Computed values

Calculations on Ru_Zn in OZn (charge 0, spin 2, about Cs symmetry, nucleus: Ru with 4 O at 2.08 to 2.21 Å, part of the defect and with the most spin) with PBEsol on HSE06 geometries (remark: not checked against measurements) yield a ¹⁰¹Ru nuclear quadrupole coupling constant e²qQ/h of -148 MHz.
Calculations on Ru_Ti in rutile (O2Ti) (charge +1, spin 3/2, about D2h symmetry, nucleus: Ru with 6 O at 1.92 to 1.96 Å, part of the defect and with the most spin) with PBEsol on HSE06 geometries (remark: not checked against measurements) yield a ¹⁰¹Ru nuclear quadrupole coupling constant e²qQ/h of -19.6 MHz.